Computed values

Task: estimate the LAK on r²SCAN geometries result for an O atom (bonded to 2 In and 2 Zn; 2.51 Å from the defect) at interstitial H (charge -1; as H on metal; nearest metals In at 1.8 Å, In at 2.3 Å, Zn at 2.4 Å, Zn at 3.0 Å and Zn at 3.1 Å) in a-InGaZnO (In:Ga:Zn = 2:1:1) (remark: such values missed their lab check; a learned potential made the glass; usually not the lowest form at this charge).
Answer: ¹⁷O quadrupolar coupling constant C_Q -1.47 MHz

Task: estimate the LAK on r²SCAN geometries result for an O atom (bonded to 3 Ga; 2.59 Å from the defect) at an O vacancy holding two H (charge +2; as one H on metal and a hydroxyl; the missing O was bonded to 1 In, 1 Ga and 1 Zn; nearest metals Zn at 1.9 Å, In at 2.1 Å, Ga at 2.7 Å, Zn at 3.4 Å and Zn at 3.4 Å) in low-density amorphous InGaZnO₄ (5.53 g/cm³) (remark: such values missed their lab check; a learned potential made the glass).
Answer: ¹⁷O quadrupolar coupling constant C_Q -3.21 MHz

Task: estimate the HSE06 on r²SCAN geometries result for an O atom (bonded to 1 Ga and 2 Zn; to 1 Ga and 3 Zn without the defect; 2.86 Å from the defect) at an O vacancy holding one H (charge -1; as H on metal; the missing O was bonded to 2 Ga and 2 Zn; nearest metals Ga at 1.3 Å, Zn at 1.8 Å, Zn at 2.0 Å, Zn at 3.1 Å and Ga at 3.6 Å) in a-InGaZnO (In:Ga:Zn = 1:3:6) (remark: such values missed their lab check; a learned potential made the glass; metals trap two of the electrons, and in HSE06 such forms are almost never as stable as charge +1; includes a lasting rearrangement of the glass).
Answer: ¹⁷O quadrupolar coupling constant C_Q 4.58 MHz

Task: estimate the HSE06 on r²SCAN geometries result for an O atom (bonded to 3 Ga; 3.24 Å from the defect) at interstitial H (charge -1; as H on metal; nearest metals Ga at 1.6 Å, Zn at 2.5 Å, Ga at 2.7 Å, In at 2.9 Å and In at 3.3 Å) in amorphous In-Ga-Zn oxide (In:Ga:Zn = 1:4:1) (remark: such values missed their lab check; a learned potential made the glass; usually not the lowest form at this charge).
Answer: ¹⁷O quadrupolar coupling constant C_Q 6.84 MHz

Task: estimate the LAK on r²SCAN geometries result for an O atom (bonded to 3 In at 2.01 to 2.37 Å) in amorphous In-Zn oxide (In:Zn = 2:1) (defect-free, quenched sample 1) (remark: such values missed their lab check; a learned potential made the glass).
Answer: ¹⁷O quadrupolar coupling constant C_Q 4.50 MHz

Task: estimate the LAK on r²SCAN geometries result for an O atom (bonded to 2 In, 1 Ga and 1 Zn; 2.71 Å from the defect) at an O vacancy (charge +2; the missing O was bonded to 2 In and 1 Ga; nearest metals In at 2.2 Å, In at 2.5 Å, Ga at 3.0 Å, Ga at 3.1 Å and In at 3.3 Å) in a-InGaZnO (In:Ga:Zn = 3:1:2) (remark: such values missed their lab check; a learned potential made the glass; includes a lasting rearrangement of the glass).
Answer: ¹⁷O quadrupolar coupling constant C_Q 2.82 MHz

Q: What does r2SCAN give for an O atom (bonded to 1 In and 2 Ga; 2.83 Å from the defect) at an O vacancy holding two H (charge 0; as two H on metals; the missing O was bonded to 1 In and 2 Ga; nearest metals Ga at 1.9 Å, In at 2.4 Å, In at 3.1 Å, Ga at 3.3 Å and Ga at 3.4 Å) in amorphous In-Ga oxide (In:Ga = 1:2) (remark: such values missed their lab check; a learned potential made the glass; includes a lasting rearrangement of the glass)?
A: The ¹⁷O quadrupolar coupling constant C_Q is 6.05 MHz and the quadrupolar asymmetry parameter ηQ is 0.17.

Task: estimate the LAK on r²SCAN geometries result for an O atom (bonded to 1 In and 3 Zn; 3.82 Å from the defect) at interstitial H (charge -1; as a hydroxyl; nearest metals Zn at 2.5 Å, Zn at 2.5 Å, Zn at 2.5 Å, Zn at 2.6 Å and Zn at 3.1 Å) in a-InGaZnO (In:Ga:Zn = 1:1:4) (remark: such values missed their lab check; a learned potential made the glass; metals trap two of the electrons, and in HSE06 such forms are almost never as stable as charge +1).
Answer: ¹⁷O quadrupolar coupling constant C_Q 1.32 MHz

Q: What does r2SCAN give for an O atom (bonded to 3 Ga at 1.81 to 1.93 Å) in a-GaZnO (Ga:Zn = 5:1) (defect-free, quenched sample 1) (remark: such values missed their lab check; a learned potential made the glass)?
A: The ¹⁷O quadrupolar coupling constant C_Q is 5.87 MHz and the quadrupolar asymmetry parameter ηQ is 0.34.

Q: What does r2SCAN give for an O atom (bonded to 2 Ga and 1 Zn at 1.79 to 2.24 Å) in a-InGaZnO (In:Ga:Zn = 1:3:2) (defect-free, quenched sample 3) (remark: such values missed their lab check; a learned potential made the glass; the sign means little, as η is near 1)?
A: The ¹⁷O quadrupolar coupling constant C_Q is -5.55 MHz and the quadrupolar asymmetry parameter ηQ is 0.90.

Task: estimate the r²SCAN with semicore states result for an O atom (bonded to 3 In at 2.08 to 2.21 Å) in a-InGaO (In:Ga = 3:1) (defect-free, quenched sample 2) (remark: such values missed their lab check; a learned potential made the glass).
Answer: ¹⁷O quadrupolar coupling constant C_Q 5.08 MHz

Task: estimate the LAK on r²SCAN geometries result for an O atom (bonded to 3 In and 1 Zn at 2.03 to 2.23 Å) in a-InZnO (In:Zn = 1:1) (defect-free, quenched sample 3) (remark: such values missed their lab check; a learned potential made the glass).
Answer: ¹⁷O quadrupolar coupling constant C_Q -2.79 MHz

Q: What does LAK on r²SCAN geometries give for an O atom (bonded to 4 In; 3.88 Å from the defect) (the lower in coupling of 2 such) at interstitial H (charge -1; as a hydroxyl; nearest metals In at 2.6 Å, In at 2.7 Å, In at 2.8 Å, In at 2.9 Å and In at 3.0 Å) in amorphous In2O3 (remark: such values missed their lab check; a learned potential made the glass; metals trap two of the electrons, and in HSE06 such forms are almost never as stable as charge +1; includes a lasting rearrangement of the glass)?
A: The ¹⁷O quadrupolar coupling constant C_Q is -2.91 MHz.

Q: What does r2SCAN give for an O atom (bonded to 1 In and 2 Ga at 1.83 to 2.14 Å) in a-InGaZnO (In:Ga:Zn = 2:1:2) (defect-free, quenched sample 3) (remark: such values missed their lab check; a learned potential made the glass; the sign means little, as η is near 1)?
A: The ¹⁷O quadrupolar coupling constant C_Q is 4.81 MHz and the quadrupolar asymmetry parameter ηQ is 0.91.

Q: What does HSE06 on r²SCAN geometries give for an O atom (bonded to 4 In at 2.05 to 2.46 Å) in a-InGaZnO (In:Ga:Zn = 4:1:1) (defect-free, quenched sample 2) (remark: such values missed their lab check; a learned potential made the glass)?
A: The ¹⁷O quadrupolar coupling constant C_Q is -2.83 MHz.

Task: estimate the LAK on r²SCAN geometries result for an O atom (bonded to 2 In and 2 Ga at 1.85 to 2.35 Å) in a-InGaO (In:Ga = 1:1) (defect-free, quenched sample 2) (remark: such values missed their lab check; a learned potential made the glass).
Answer: ¹⁷O quadrupolar coupling constant C_Q -1.93 MHz

Q: What does r2SCAN give for an O atom (bonded to 2 Ga and 1 Zn; to 2 Ga and 2 Zn without the defect; 3.55 Å from the defect) at an O vacancy holding one H (charge -1; as H on metal; the missing O was bonded to 1 In, 2 Ga and 1 Zn; nearest metals Ga at 1.6 Å, In at 1.8 Å, Ga at 2.1 Å, Zn at 2.6 Å and Zn at 3.6 Å) in amorphous In-Ga-Zn oxide (In:Ga:Zn = 1:2:1) (remark: such values missed their lab check; a learned potential made the glass; metals trap two of the electrons, and in HSE06 such forms are almost never as stable as charge +1)?
A: The ¹⁷O quadrupolar coupling constant C_Q is 3.57 MHz and the quadrupolar asymmetry parameter ηQ is 0.55.

Task: estimate the r2SCAN result for an O atom (bonded to 3 In; to 4 In without the defect; 3.48 Å from the defect) at interstitial H (charge +1; as a hydroxyl; nearest metals Zn at 2.4 Å, Zn at 2.4 Å, In at 2.7 Å, In at 2.8 Å and In at 2.8 Å) in a-InGaZnO (In:Ga:Zn = 2:1:3) (remark: such values missed their lab check; a learned potential made the glass).
Answer: ¹⁷O quadrupolar coupling constant C_Q 4.06 MHz and quadrupolar asymmetry parameter ηQ 0.47

Q: What does LAK on r²SCAN geometries give for an O atom (bonded to 4 Zn; 2.90 Å from the defect) at interstitial H (charge +1; as a hydroxyl; nearest metals Zn at 2.4 Å, Zn at 2.6 Å, Zn at 2.6 Å, In at 2.7 Å and Zn at 2.8 Å) in a-InZnO (In:Zn = 1:2) (remark: such values missed their lab check; a learned potential made the glass)?
A: The ¹⁷O quadrupolar coupling constant C_Q is 2.20 MHz.

Q: What does r2SCAN give for an O atom (bonded to 3 Ga; 3.91 Å from the defect) at an O vacancy holding two H (charge 0; as two H on metals; the missing O was bonded to 3 Ga; nearest metals Ga at 1.6 Å, Ga at 2.2 Å, Ga at 3.1 Å, Zn at 3.2 Å and Ga at 3.3 Å) in a-GaZnO (Ga:Zn = 2:1) (remark: such values missed their lab check; a learned potential made the glass)?
A: The ¹⁷O quadrupolar coupling constant C_Q is 5.86 MHz and the quadrupolar asymmetry parameter ηQ is 0.24.

Task: estimate the HSE06 on r²SCAN geometries result for an O atom (bonded to 3 Ga; 3.40 Å from the defect) at an O vacancy (charge +2; the missing O was bonded to 4 Ga; nearest metals Ga at 2.1 Å, Ga at 2.2 Å, Ga at 2.3 Å, Ga at 2.4 Å and Ga at 3.3 Å) in a-Ga₂O₃ (remark: such values missed their lab check; a learned potential made the glass).
Answer: ¹⁷O quadrupolar coupling constant C_Q 3.44 MHz

Q: What does r2SCAN give for an O atom (neighbours Zn at 1.92 Å (which has 4 O), Zn at 1.94 Å (4 O), Zn at 1.96 Å (4 O), In at 2.17 Å (6 O); 2.98 Å from the defect) at an O vacancy (charge 0; the missing O was bonded to 2 In and 2 Zn; nearest metals In at 1.7 Å, Zn at 2.1 Å, In at 2.2 Å, Zn at 2.6 Å and Ga at 3.2 Å) in a-InGaZnO (In:Ga:Zn = 3:1:1) (remark: such values missed their lab check; a learned potential made the glass)?
A: The ¹⁷O quadrupolar coupling constant C_Q is 2.05 MHz and the quadrupolar asymmetry parameter ηQ is 0.34.